Calculated properties

[HSE06 (partly with r2SCAN force constants) + T-matrix and Boltzmann transport] β-Si3N4 (P63/m), interstitial Mg, charge +2, no free-carrier scattering, 1e20 defects/cm³, 300 K, relaxation-time approximation (remark: the same calculation in r2SCAN missed its lab check on dopants that give free carriers; the defect's scattering is probably a little low; this method makes the pure crystal's conductivity far too high; rough, as an atom is too loosely held to be harmonic): phonon frequency at 50% cumulative lattice thermal conductivity = 4.5 THz, phonon mean free path at 50% cumulative thermal conductivity = 260 nm